* rutile SnO2 [P4_2/mnm]: DFT-PBE ΔEf -1.61 eV per atom; vs measured: formation enthalpy -580.74 kJ/mol (cassiterite, 298 K)
* La2Ag4ZnGa [R-3m]: DFT-PBEsol (remark: doubtful: it includes the strain energy of another functional's geometry) ΔEf -0.22 eV per atom
* trigonal Ti4Al2CN [P-3m1]: SCAN (remark: doubtful: it includes the strain energy of another functional's geometry) ΔEf -1.07 eV per atom
* rhombohedral cadmium manganese telluride CdMnTe2 [R3m]: DFT-PBEsol (remark: not the ground state) ΔEf -0.13 eV per atom
* Zr4C3N [Pm-3m]: DFT-PBEsol ΔEf -1.23 eV per atom
* LiLuO2 [I41/amd]: PW91 ΔEf -3.02 eV per atom
* HfTiN2 [P4/mmm]: PET-OMat-S (machine-learned potential) ΔEf -1.77 eV per atom
* hexagonal zirconium silicide ZrSi [P6_3/mmc]: PBE+D2 ΔEf -0.12 eV per atom; vs measured: ZrSi (FeB type, Pnma): formation enthalpy -37 kcal/mol (298 K)
* tetragonal zirconium selenide ZrSe2 [P4_2/nmc]: rVV10 ΔEf -1.07 eV per atom
* orthorhombic nickel vanadium oxide NiVO3 [Cmcm]: vdW-DF (remark: doubtful: it includes the strain energy of another functional's geometry) ΔEf -1.94 eV per atom
* Cr2PI [P3m1]: rev-vdW-DF2 ΔEf 0.13 eV per atom
* Li2CaSi2O6 [R-3]: DFT-PBE ΔEf -2.45 eV per atom